Computed values

BaMg2Zn2Ge2 (R-3m)
functional: r2SCAN meta-GGA
absorption cross section per particle volume (C$_{abs}$/V) for a small sphere immersed in water, 400 to 700 nm: 9.2 μm²/μm³
absorption cross section per particle volume (C$_{abs}$/V) for a small sphere immersed in water, 700 to 1350 nm: 3.7 μm²/μm³

Ti$_{3}$MgN (Cmcm)
functional: r2SCAN meta-GGA
absorption cross section per particle volume (C$_{abs}$/V) for a small sphere immersed in water, 400 to 700 nm: 19 μm²/μm³
absorption cross section per particle volume (C$_{abs}$/V) for a small sphere immersed in water, 700 to 1350 nm: 4.8 μm²/μm³

PdPt2Cu6 (R-3m)
functional: r2SCAN meta-GGA
absorption cross section per particle volume (C$_{abs}$/V) for a small sphere immersed in water, 400 to 700 nm: 16 μm²/μm³
absorption cross section per particle volume (C$_{abs}$/V) for a small sphere immersed in water, 700 to 1350 nm: 4.3 μm²/μm³

Pt2SnSb (Pmma)
functional: r2SCAN meta-GGA
absorption cross section per particle volume (C$_{abs}$/V) for a small sphere immersed in water, 400 to 700 nm: 20 μm²/μm³
absorption cross section per particle volume (C$_{abs}$/V) for a small sphere immersed in water, 700 to 1350 nm: 4.7 μm²/μm³

Ni6InSb (Pmm2)
functional: r2SCAN meta-GGA
absorption cross section per particle volume (C$_{abs}$/V) for a small sphere immersed in water, 400 to 700 nm: 24 μm²/μm³
absorption cross section per particle volume (C$_{abs}$/V) for a small sphere immersed in water, 700 to 1350 nm: 5.1 μm²/μm³

Pd$_{2}$ScGe$_{3}$ (I4/mmm)
functional: r2SCAN meta-GGA
absorption cross section per particle volume (C$_{abs}$/V) for a small sphere immersed in water, 400 to 700 nm: 15 μm²/μm³
absorption cross section per particle volume (C$_{abs}$/V) for a small sphere immersed in water, 700 to 1350 nm: 4.2 μm²/μm³

PtRu$_{3}$V$_{2}$ (I4$_{1}$/amd)
functional: r2SCAN meta-GGA
absorption cross section per particle volume (C$_{abs}$/V) for a small sphere immersed in water, 400 to 700 nm: 7.3 μm²/μm³
absorption cross section per particle volume (C$_{abs}$/V) for a small sphere immersed in water, 700 to 1350 nm: 2.5 μm²/μm³

SnRh$_{4}$As$_{3}$ (Pm)
functional: r2SCAN meta-GGA
absorption cross section per particle volume (C$_{abs}$/V) for a small sphere immersed in water, 400 to 700 nm: 12 μm²/μm³
absorption cross section per particle volume (C$_{abs}$/V) for a small sphere immersed in water, 700 to 1350 nm: 4.0 μm²/μm³

ZrSc$_{2}$ (Cmcm)
functional: r2SCAN meta-GGA
absorption cross section per particle volume (C$_{abs}$/V) for a small sphere immersed in water, 400 to 700 nm: 15 μm²/μm³
absorption cross section per particle volume (C$_{abs}$/V) for a small sphere immersed in water, 700 to 1350 nm: 4.9 μm²/μm³

InCu$_{2}$Mg$_{6}$ (Immm)
functional: r2SCAN meta-GGA
absorption cross section per particle volume (C$_{abs}$/V) for a small sphere immersed in water, 400 to 700 nm: 8.9 μm²/μm³
absorption cross section per particle volume (C$_{abs}$/V) for a small sphere immersed in water, 700 to 1350 nm: 1.9 μm²/μm³

Pt8Al2Si (C2/m)
functional: r2SCAN meta-GGA
absorption cross section per particle volume (C$_{abs}$/V) for a small sphere immersed in water, 400 to 700 nm: 15 μm²/μm³
absorption cross section per particle volume (C$_{abs}$/V) for a small sphere immersed in water, 700 to 1350 nm: 4.4 μm²/μm³

BiSnLa (Cmcm)
functional: r²SCAN+rVV10
absorption cross section per particle volume (C$_{abs}$/V) for a small sphere immersed in water, 400 to 700 nm: 17 μm²/μm³
absorption cross section per particle volume (C$_{abs}$/V) for a small sphere immersed in water, 700 to 1350 nm: 5.6 μm²/μm³

Al$_{7}$ZnLa$_{2}$ (P4mm)
functional: r2SCAN meta-GGA
absorption cross section per particle volume (C$_{abs}$/V) for a small sphere immersed in water, 400 to 700 nm: 11 μm²/μm³
absorption cross section per particle volume (C$_{abs}$/V) for a small sphere immersed in water, 700 to 1350 nm: 4.4 μm²/μm³

In3Te (Imm2)
functional: r²SCAN+rVV10
absorption cross section per particle volume (C$_{abs}$/V) for a small sphere immersed in water, 400 to 700 nm: 9.5 μm²/μm³
absorption cross section per particle volume (C$_{abs}$/V) for a small sphere immersed in water, 700 to 1350 nm: 3.8 μm²/μm³

PaCrAl (C2/m)
functional: r2SCAN meta-GGA
absorption cross section per particle volume (C$_{abs}$/V) for a small sphere immersed in water, 400 to 700 nm: 11 μm²/μm³
absorption cross section per particle volume (C$_{abs}$/V) for a small sphere immersed in water, 700 to 1350 nm: 3.6 μm²/μm³

Rh$_{2}$Zr$_{6}$Sc (C2/m)
functional: r2SCAN meta-GGA
absorption cross section per particle volume (C$_{abs}$/V) for a small sphere immersed in water, 400 to 700 nm: 15 μm²/μm³
absorption cross section per particle volume (C$_{abs}$/V) for a small sphere immersed in water, 700 to 1350 nm: 4.4 μm²/μm³

ZnAg$_{3}$Sr$_{4}$ (Pmm2)
functional: r2SCAN meta-GGA
absorption cross section per particle volume (C$_{abs}$/V) for a small sphere immersed in water, 400 to 700 nm: 43 μm²/μm³
absorption cross section per particle volume (C$_{abs}$/V) for a small sphere immersed in water, 700 to 1350 nm: 6.2 μm²/μm³

GaPt$_{3}$Ba$_{2}$ (Pmm2)
functional: r2SCAN meta-GGA
absorption cross section per particle volume (C$_{abs}$/V) for a small sphere immersed in water, 400 to 700 nm: 15 μm²/μm³
absorption cross section per particle volume (C$_{abs}$/V) for a small sphere immersed in water, 700 to 1350 nm: 6.7 μm²/μm³

Ta4Mn3Co (Pmmm)
functional: r2SCAN meta-GGA
absorption cross section per particle volume (C$_{abs}$/V) for a small sphere immersed in water, 400 to 700 nm: 7.5 μm²/μm³
absorption cross section per particle volume (C$_{abs}$/V) for a small sphere immersed in water, 700 to 1350 nm: 2.6 μm²/μm³

Ni$_{3}$Mg$_{2}$Si$_{5}$ (Cmc2$_{1}$)
functional: r2SCAN meta-GGA
absorption cross section per particle volume (C$_{abs}$/V) for a small sphere immersed in water, 400 to 700 nm: 11 μm²/μm³
absorption cross section per particle volume (C$_{abs}$/V) for a small sphere immersed in water, 700 to 1350 nm: 5.4 μm²/μm³

Ga$_{3}$AuCa$_{3}$ (C2/m)
functional: r2SCAN meta-GGA
absorption cross section per particle volume (C$_{abs}$/V) for a small sphere immersed in water, 400 to 700 nm: 26 μm²/μm³
absorption cross section per particle volume (C$_{abs}$/V) for a small sphere immersed in water, 700 to 1350 nm: 6.8 μm²/μm³

AlV$_{4}$SiC$_{2}$ (P$\bar{6}$m2)
functional: r2SCAN meta-GGA
absorption cross section per particle volume (C$_{abs}$/V) for a small sphere immersed in water, 400 to 700 nm: 13 μm²/μm³
absorption cross section per particle volume (C$_{abs}$/V) for a small sphere immersed in water, 700 to 1350 nm: 5.5 μm²/μm³

Sr2Ni2In (Immm)
functional: r2SCAN meta-GGA
absorption cross section per particle volume (C$_{abs}$/V) for a small sphere immersed in water, 400 to 700 nm: 20 μm²/μm³
absorption cross section per particle volume (C$_{abs}$/V) for a small sphere immersed in water, 700 to 1350 nm: 6.2 μm²/μm³

Sc$_{4}$Sr$_{2}$As$_{3}$O$_{2}$ (I4/mmm)
functional: r2SCAN meta-GGA
absorption cross section per particle volume (C$_{abs}$/V) for a small sphere immersed in water, 400 to 700 nm: 9.2 μm²/μm³
absorption cross section per particle volume (C$_{abs}$/V) for a small sphere immersed in water, 700 to 1350 nm: 13 μm²/μm³

AlGaMg (P$\bar{6}$m2)
functional: r2SCAN meta-GGA
absorption cross section per particle volume (C$_{abs}$/V) for a small sphere immersed in water, 400 to 700 nm: 7.5 μm²/μm³
absorption cross section per particle volume (C$_{abs}$/V) for a small sphere immersed in water, 700 to 1350 nm: 1.6 μm²/μm³

Zn$_{2}$AuIr (I4/mmm)
functional: r2SCAN meta-GGA
absorption cross section per particle volume (C$_{abs}$/V) for a small sphere immersed in water, 400 to 700 nm: 20 μm²/μm³
absorption cross section per particle volume (C$_{abs}$/V) for a small sphere immersed in water, 700 to 1350 nm: 5.6 μm²/μm³

CaCu5-type lanthanum pentanickel
functional: r2SCAN meta-GGA
absorption cross section per particle volume (C$_{abs}$/V) for a small sphere immersed in water, 400 to 700 nm: 16 μm²/μm³
absorption cross section per particle volume (C$_{abs}$/V) for a small sphere immersed in water, 700 to 1350 nm: 4.0 μm²/μm³

CaPdCd (Pnma)
functional: r2SCAN meta-GGA
absorption cross section per particle volume (C$_{abs}$/V) for a small sphere immersed in water, 400 to 700 nm: 28 μm²/μm³
absorption cross section per particle volume (C$_{abs}$/V) for a small sphere immersed in water, 700 to 1350 nm: 5.6 μm²/μm³

AlGaSc$_{2}$C (P4/mmm)
functional: r2SCAN meta-GGA
absorption cross section per particle volume (C$_{abs}$/V) for a small sphere immersed in water, 400 to 700 nm: 14 μm²/μm³
absorption cross section per particle volume (C$_{abs}$/V) for a small sphere immersed in water, 700 to 1350 nm: 4.7 μm²/μm³

CaY2Ag3 (P-3m1)
functional: r2SCAN meta-GGA
absorption cross section per particle volume (C$_{abs}$/V) for a small sphere immersed in water, 400 to 700 nm: 40 μm²/μm³
absorption cross section per particle volume (C$_{abs}$/V) for a small sphere immersed in water, 700 to 1350 nm: 6.5 μm²/μm³

ZnAu$_{2}$Sr$_{2}$ (Immm)
functional: r2SCAN meta-GGA
absorption cross section per particle volume (C$_{abs}$/V) for a small sphere immersed in water, 400 to 700 nm: 31 μm²/μm³
absorption cross section per particle volume (C$_{abs}$/V) for a small sphere immersed in water, 700 to 1350 nm: 5.5 μm²/μm³

CuCoZr (Cmcm)
functional: r2SCAN meta-GGA
absorption cross section per particle volume (C$_{abs}$/V) for a small sphere immersed in water, 400 to 700 nm: 13 μm²/μm³
absorption cross section per particle volume (C$_{abs}$/V) for a small sphere immersed in water, 700 to 1350 nm: 4.3 μm²/μm³